Calculated properties

r2SCAN predicts that the (001) surface plane of NaCl-type AgCl (thickness t = 21.8 Å) has an EA of 4.01 eV. As measured, AgCl (Fm-3m) has an electron affinity of 3 eV.
PBEsol predicts that a 2D sheet of Ga2InSb3Te9 (remark: doubtful) has a work function φ of 4.99 eV.
r²SCAN+rVV10 predicts that a neutral Os-site vacancy (VOs) in antifluorite Br6K2Os (simulation box of 36 atoms) has an electronic density of states near the Fermi level (within about 0.4 eV) of 0.589 states/eV per atom, a spin polarization around the Fermi energy of -32.65 %, a total spin magnetic moment of the cell of 8.315 μ_B and a highest spin magnetic moment among all atomic sites of 1.981 μ_B.
PBE predicts that Zn on the Si site (ZnSi) (next to 1 Mo, 5 Si and 4 W) in MoSi6W2 (Immm, #71) (substituted fraction x = 1/18) has a ΔE_sub of 1.15 eV.
r²SCAN+rVV10 predicts that Ga on the Zn site (GaZn) in N2SiZn (R3m, #160) (substituted fraction x = 1/7) has a theoretical largest energy gap near the Fermi level of 1.200 eV and a theoretical occupied-unoccupied gap of 0.000 eV.
PBE0 predicts that Hg3MgOS3 (P3m1, #156) (remark: doubtful: the k-mesh, or the interpolation on it, may be too coarse) has a theoretical E_gap of 0.56 eV.
MS2 predicts that a neutral O interstitial in SrGa2 (P6/mmm) (24-atom cell, Sr-rich) (remark: doubtful: it includes the strain energy of another functional's geometry) has a formation enthalpy of -3.23 eV.
PBE predicts that AgIr (P4/mmm, #123) (remark: doubtful: the cell and its end members may not have kept one structure) has an enthalpy of mixing ΔH_mix with respect to pure Fm-3m iridium and Fm-3m silver of 560.2 meV per atom.